- Cl4 Cs1 Cu2 Tl1 in I222, (100) surface plane, 7.4 Å thick film: HSE ionization energy 6.9 eV